Calculated properties

When SrCoAl4 (Pmma) is calculated with r²SCAN, the r2SCAN product λ⟨ω²⟩ of EPC constant and mean square phonon frequency is 211 meV², the Allen-Dynes logarithmic average frequency ωln calculated with the r2SCAN functional is 22.7 meV and the defect-free depairing current density jdp is 0.00 MA/cm².

We ran r²SCAN on CaCoSi₂ (No. 11) and found that its r2SCAN product λ⟨ω²⟩ of EPC constant and mean square phonon frequency is 243 meV² and its ω_log is 25.9 meV.